* IrKS2 (P-3m1, no. 164): LDA elastic stiffness coefficient c33 129.0 GPa, elastic stiffness coefficient c44 38.92 GPa, ν_VRH 0.279, polycrystalline longitudinal sound velocity 4.886 km/s, polycrystalline transverse sound velocity 2.706 km/s, elastic-constant Debye temperature TD 334.4 K
* CPSb2Zr4 (P-3m1, no. 164): PBEsol elastic stiffness coefficient c33 219.3 GPa, elastic stiffness coefficient c44 120.4 GPa, ν_VRH 0.333, polycrystalline longitudinal sound velocity 5.359 km/s, polycrystalline transverse sound velocity 2.681 km/s, elastic-constant Debye temperature TD 335.6 K
* CSnSr (P4/nmm, no. 129): HSE12s elastic stiffness coefficient c33 129.3 GPa, elastic stiffness coefficient c44 35.38 GPa, ν_VRH 0.197, polycrystalline longitudinal sound velocity 4.317 km/s, polycrystalline transverse sound velocity 2.653 km/s, elastic-constant Debye temperature TD 305.7 K
* Al3Cu2Y (P6/mmm, no. 191): PBEsol elastic stiffness coefficient c33 218.2 GPa, elastic stiffness coefficient c44 84.28 GPa, direction-averaged Drude plasma frequency 4.369 eV, free-carrier plasma energy in the ab plane 4.525 eV, ωp ∥ c 4.038 eV, mean ρ0 × λ over crystal directions 17.68 10⁻¹⁶ Ω m²
* Rh9Sb2Ti (P-3m1, no. 164): PBEsol elastic stiffness coefficient c33 437.8 GPa, elastic stiffness coefficient c44 100.3 GPa, ν_VRH 0.294, polycrystalline longitudinal sound velocity 5.842 km/s, polycrystalline transverse sound velocity 3.154 km/s, elastic-constant Debye temperature TD 429.8 K
* O6TiZn2Zr (R3, no. 146): PBE0+SOC elastic stiffness coefficient c33 283.9 GPa, elastic stiffness coefficient c44 78.02 GPa, ν_VRH 0.319, polycrystalline longitudinal sound velocity 7.456 km/s, polycrystalline transverse sound velocity 3.841 km/s, elastic-constant Debye temperature TD 577.5 K
* BiCsF6Zn (P312, no. 149): HSE06 elastic stiffness coefficient c33 24.58 GPa, elastic stiffness coefficient c44 8.39 GPa, ν_VRH 0.364, polycrystalline longitudinal sound velocity 2.809 km/s, polycrystalline transverse sound velocity 1.297 km/s, elastic-constant Debye temperature TD 156.7 K
* Ag2AlZn2 (I4/mmm, no. 139): PBEsol elastic stiffness coefficient c33 128.9 GPa, elastic stiffness coefficient c44 20.54 GPa, direction-averaged Drude plasma frequency 8.718 eV, free-carrier plasma energy in the ab plane 9.088 eV, ωp ∥ c 7.927 eV, mean ρ0 × λ over crystal directions 8.396 10⁻¹⁶ Ω m²
* Zr3ScV4Ge4 (I4mm): PBEsol elastic stiffness coefficient c33 298.4 GPa, elastic stiffness coefficient c44 98.29 GPa, ν_VRH 0.332, polycrystalline longitudinal sound velocity 5.786 km/s, polycrystalline transverse sound velocity 2.905 km/s, elastic-constant Debye temperature TD 381.5 K
* Ba2PtAgN (P4/mmm): HSE06 elastic stiffness coefficient c33 233.6 GPa, elastic stiffness coefficient c44 21.01 GPa, ν_VRH 0.285, polycrystalline longitudinal sound velocity 3.563 km/s, polycrystalline transverse sound velocity 1.953 km/s, elastic-constant Debye temperature TD 219.1 K
* Cu3PdPt2 (P4/mmm, no. 123): PBEsol elastic stiffness coefficient c33 222.8 GPa, elastic stiffness coefficient c44 104.4 GPa, direction-averaged Drude plasma frequency 6.414 eV, free-carrier plasma energy in the ab plane 6.667 eV, ωp ∥ c 5.877 eV, mean ρ0 × λ over crystal directions 7.620 10⁻¹⁶ Ω m²
* AlAs3Ga4N2 (R3m, no. 160): PBEsol elastic stiffness coefficient c33 202.5 GPa, elastic stiffness coefficient c44 40.46 GPa, ν_VRH 0.296, theoretical Vickers hardness (Hv, empirical model) 6.467 GPa, polycrystalline longitudinal sound velocity 5.306 km/s, polycrystalline transverse sound velocity 2.854 km/s